{"formula": "InBPSb", "sg": "R3m, No. 160", "xc": "GGA-PBE", "lowest optical phonon frequency at Γ (imaginary shown as negative) [cm-1]": 65.45}
{"formula": "indium monotelluride", "sg": "Pnnm, No. 58", "xc": "GGA-PBEsol", "lowest optical phonon frequency at Γ (imaginary shown as negative) [cm-1]": 28.88}